Calculations on a neutral In-on-Ca antisite in tetragonal CaIn2Bi (P4/mmm, #123) (supercell size: 32 atoms, reference: pure elements) with PBEsol yield an energy of formation of 1.97 eV. Calculations on a neutral Rh-on-Cu antisite (next to 6 Cu, 4 Pt and 2 Rh) in tetragonal RhPt2Cu5 (I4/mmm, #139) (supercell size: 32 atoms, reference: pure elements) with GAM (remark: doubtful: it includes the strain energy of another functional's geometry) yield an energy of formation of 0.33 eV. With PET-OMat-S (machine-learned potential), we obtain for a neutral vanadium-on-Ge antisite in trigonal V6Ge2P (P31m, #157) (supercell size: 27 atoms, reference: pure elements) an energy of formation of 1.54 eV. Calculations on neutral C in an interstitial position in tetragonal Sc4Ni5Zn (P4/mmm, #123) (supercell size: 40 atoms, reference: pure elements) with r2SCAN (remark: doubtful) yield an energy of formation of -0.45 eV. With PBEsol, we obtain for a neutral Bi-on-P antisite in CaMg2PBi (P3m1) (45-atom cell, from the pure elements) an energy of formation of 0.91 eV. Calculations on neutral H in an interstitial position in tetragonal Pt3Cu2Al3 (P4mm, #99) (supercell size: 32 atoms, reference: pure elements) with optB88-vdW (remark: doubtful: it includes the strain energy of another functional's geometry) yield an energy of formation of 0.69 eV. With BEEF-vdW, we obtain for a neutral Mg-on-Zr antisite in cubic MgZr3N (Pm-3m, #221) (supercell size: 35 atoms, reference: pure elements) an energy of formation of 0.94 eV. Calculations on a neutral Ga-on-Sn antisite in monoclinic MgGaSnN3 (Cc, #9) (supercell size: 36 atoms, reference: pure elements) with optB88-vdW (remark: doubtful: it includes the strain energy of another functional's geometry) yield an energy of formation of 0.11 eV. With LDA, we obtain for a neutral vacant S site (site 1 of 2) in orthorhombic Cd5S3Se2 (Immm, #71) (supercell size: 30 atoms, reference: pure elements) (remark: doubtful: it includes the strain energy of another functional's geometry) an energy of formation of 2.33 eV. With r2SCAN, we obtain for a neutral Sr-on-Zr antisite in cubic Sr2ZrAlO6 (Fm-3m, #225) (supercell size: 40 atoms, reference: pure elements) an energy of formation of 10.14 eV. Calculations on a neutral vacant Pt site in tetragonal Mg4YPt2 (P4_2/mnm, #136) (supercell size: 28 atoms, reference: pure elements) with HSE06 (remark: doubtful: it includes the strain energy of another functional's geometry) yield an energy of formation of 2.89 eV. Calculations on a neutral Rh vacancy (13-fold site) in YHf2Rh3 (P4/mmm) (24-atom cell, from the pure elements) with r2SCAN yield an energy of formation of 2.48 eV. With LDA, we obtain for a neutral vacant Se site in cubic Ag3VSe4 (P-43m, #215) (supercell size: 32 atoms, reference: pure elements) (remark: doubtful: it includes the strain energy of another functional's geometry) an energy of formation of 2.45 eV. Calculations on a neutral native Pt interstitial in tetragonal Hf2PtAl2 (P4/mbm, #127) (supercell size: 40 atoms, reference: pure elements) with r2SCAN yield an energy of formation of -1.38 eV. Calculations on a neutral F vacancy in LiCoSO4F (P-1) (32-atom cell, from the pure elements) with r²SCAN+rVV10 (remark: doubtful: it includes the strain energy of another functional's geometry) yield an energy of formation of 5.75 eV. With MACE-MPA-0+D3(BJ) (machine-learned potential), we obtain for a neutral vacant Zn site (6-fold site) in monoclinic MgZn3Sn2O8 (C2/m, #12) (supercell size: 28 atoms, reference: pure elements) an energy of formation of 5.18 eV. Calculations on a neutral vacant Mo site (site 3 of 4) in trigonal Mo4S7Te (P3m1, #156) (supercell size: 36 atoms, reference: pure elements) with SOGGA11 (remark: doubtful: it includes the strain energy of another functional's geometry) yield an energy of formation of 6.75 eV. With HSE06, we obtain for a neutral vacant S site in orthorhombic NiSO4 (Cmcm, #63) (supercell size: 48 atoms, reference: pure elements) (remark: not the ground state) an energy of formation of 9.31 eV. With HSE06, we obtain for a neutral vacant Al site (next to 2 Ag, 8 Al and 2 Cu) in tetragonal TiAgCuAl9 (P4mm, #99) (supercell size: 24 atoms, reference: pure elements) (remark: doubtful: it includes the strain energy of another functional's geometry) an energy of formation of 0.28 eV. Calculations on a neutral Bi interstitial in Sc5SbBi4 (Immm) (30-atom cell, from the pure elements) with r²SCAN+SOC (remark: doubtful: it includes the strain energy of another functional's geometry) yield an energy of formation of 3.92 eV. With r2SCAN, we obtain for a neutral O vacancy (site 4 of 4) in Ba2SrTi3O9 (Cmm2) (30-atom cell, from the pure elements) an energy of formation of 5.82 eV. Calculations on neutral H in an interstitial position in trigonal Sc3Si5 (P31m, #157) (supercell of 24 atoms, under scandium-rich conditions) with rMS-RPBEl (remark: doubtful: it includes the strain energy of another functional's geometry) yield an energy of formation of 0.43 eV. Calculations on a neutral vacant Cr site in tetragonal Ta4WCr (P4/mmm, #123) (supercell size: 24 atoms, reference: pure elements) with r²SCAN-L (remark: doubtful: it includes the strain energy of another functional's geometry) yield an energy of formation of 2.18 eV. Calculations on a neutral vacant N site (site 3 of 5) in triclinic Nb6WC2N5 (P1, #1) (supercell size: 28 atoms, reference: pure elements) with r²SCAN+D3(BJ) (remark: doubtful: it includes the strain energy of another functional's geometry) yield an energy of formation of 4.35 eV. Calculations on a neutral vacant O site (5-fold site) in cubic Ca6InO8 (Fm-3m, #225) (supercell size: 30 atoms, reference: pure elements) with PBEsol yield an energy of formation of 0.71 eV. Calculations on a neutral S-on-Se antisite in orthorhombic W3VS6Se2 (Imm2, #44) (supercell size: 24 atoms, reference: pure elements) with PET-OMAD-S (machine-learned potential) (remark: doubtful: it includes the strain energy of another functional's geometry) yield an energy of formation of -0.44 eV. Calculations on a neutral vacant Cd site in hexagonal K6CdTe4 (P6_3mc, #186) (supercell size: 44 atoms, reference: pure elements) with PBEsol yield an energy of formation of 3.22 eV. Calculations on a neutral Sn-on-Bi antisite in Sn2BiSbSe5 (Cm) (36-atom cell, from the pure elements) with r²SCAN+D3(BJ) (remark: doubtful: it includes the strain energy of another functional's geometry) yield an energy of formation of -0.09 eV. Calculations on a neutral Sr-on-Ca antisite in cubic SrCaPt (F-43m, #216) (supercell size: 48 atoms, reference: pure elements) with MACE-MPA-0 (machine-learned potential) yield an energy of formation of 0.08 eV. Calculations on a neutral W-on-Se antisite (site 2 of 4) in NbW3Se4Te4 (P3m1) (36-atom cell, from the pure elements) with rVV10 yield an energy of formation of 4.73 eV. With LDA, we obtain for a neutral vacant Fe site in hexagonal NbFeB4 (P6/mmm, #191) (supercell size: 24 atoms, reference: pure elements) (remark: doubtful: it includes the strain energy of another functional's geometry) an energy of formation of 0.48 eV. Calculations on a neutral vacant Se site (site 2 of 3) in rhombohedral Pb7Se6Te (R-3m, #166) (supercell size: 42 atoms, reference: pure elements) with PET-OMat-S (machine-learned potential) yield an energy of formation of 2.02 eV.